When a surface Hf atom (bonded to 6 O, and to N of the adsorbate; 1.1 Å below the adsorbate-free surface's top heavy atom) beside intact adsorbed N2H4 on OH-terminated m-HfO2(001) (7.6 bridging OH nm⁻²) (θ = 0.95 nm⁻²) is calculated with PBEsol ΔSCF on r2SCAN+rVV10 geometries (remark: its lab check passed, but had no case like this; less sure for a transition metal in a compound), the binding energy offset of the hafnium 4f7/2 photoemission peak from the substrate's own peak is -0.01 eV.